Simulation summary

We ran r2SCAN+D3(BJ)-ATM on Cu2Al (10-10) [P-3m1] (10.7 Å film) and found that its work function is 4.53 eV.
When Fe5Ir [P4/mmm] is calculated with PBEsol+DMFT, the largest lasting moment of a d shell in the paramagnet is 2.278 μB and the largest instantaneous moment of a d shell is 2.611 μB.
We ran r2SCAN+SOC on the point defect Bi_Se (site 1 of 3) in Cu3SbSe4 [Pmn2_1] (1 in 16) (remark: doubtful: it includes the strain energy of another functional's geometry) and found that its substitution energy is 1.09 eV.
When Zn substituting for In in Sc3AuIn2 [P4/mmm] (1 in 8) is calculated with DFT-HSE06 (remark: doubtful: it includes the strain energy of another functional's geometry), the substitution energy is 0.17 eV.
When Se substituting for Sb in famatinite Cu3SbS4 [I-42m] (1 in 4) is calculated with DFT-HSE06, the density of states within about 0.4 eV of the Fermi level is 0.165 states/eV per atom.
We ran DFT-HSE06 on Ag3AlGa2S6 [P31m] and found that its density is 5.042 g/cm³, its mean distance to the nearest neighbour is 2.421 Å, its lattice constant a is 6.155 Å, its lattice constant c is 6.850 Å, its mean distance from Al to its 6 nearest neighbours is 2.424 Å and its mean distance from Ga to its 6 nearest neighbours is 2.462 Å.
When the point defect Au_In in Pd3In [Pm-3m] (1 in 8) is calculated with HSE12s, the density of states within about 0.4 eV of the Fermi level is 0.473 states/eV per atom.
When a (110) slab of WIr2Ga (about 10 Å thick, with Sn for the outermost Ga) is calculated with DFT (LDA), the work function is 4.73 eV.
When the point defect Ga_Zn (site 1 of 3) in HgZn2O3 [Fdd2] (1 in 8) is calculated with r2SCAN+D3(BJ)-ATM, the substitution energy is -1.20 eV.
When a neutral Se interstitial in ZrTi3C2Se2 [P3m1] (32-atom cell, from the pure elements) is calculated with optB88-vdW (remark: doubtful: it includes the strain energy of another functional's geometry), the formation energy is 6.65 eV.
We ran DFT-r2SCAN on Cl substituting for F in rutile NiF2 [P42/mnm] (1 in 16) and found that its lattice constant a is 4.722 Å, its lattice constant c is 3.088 Å, its mean distance from the doped site to its 3 nearest neighbours is 2.221 Å and its change in volume per atom is 4.022 %.
We ran MACE-MPA-0 (machine-learned potential) on CsRb3C4O4 [Amm2] and found that its formation energy is -0.93 eV/atom.